First-principles data

Compound  Symmetry  Functional  Result
Ca8Sb5Br  I-4  r2SCAN+rVV10  energy above hull 6 meV/atom; cohesive energy 3.73 eV/atom; density 4.01 g/cm³; formation energy with spin-orbit coupling -1.357 eV/atom
Na3Cu3As2  R-3m  r2SCAN meta-GGA  calculated band gap 0.45 eV
V3SnC  Cmcm  r2SCAN meta-GGA  elastic constant (C11) 270 GPa; elastic constant (C12) 73.2 GPa; elastic constant (C13) 76.9 GPa; elastic constant (C22) 181 GPa; elastic constant (C23) 104 GPa; elastic constant (C33) 307 GPa
LaRh2Si2  I4/mmm  r2SCAN meta-GGA  absorption of a small sphere in water (400 to 700 nm) 17 μm²/μm³; absorption of a small sphere in water (700 to 1350 nm) 7.0 μm²/μm³
Sr2In2Sn3  C2/m  r2SCAN meta-GGA  formation energy -0.48 eV per atom
barium iridate  P63/mmc  r2SCAN meta-GGA  formation energy -1.81 eV per atom
Pd6PtZn  P4/mmm  r2SCAN meta-GGA  width of hyperbolic range 0.00 eV; mean interband ε2 from 800 to 2500 nm 54
Hf2ZrCo  P4/mmm  r2SCAN meta-GGA  volume 19.2 Å³ per atom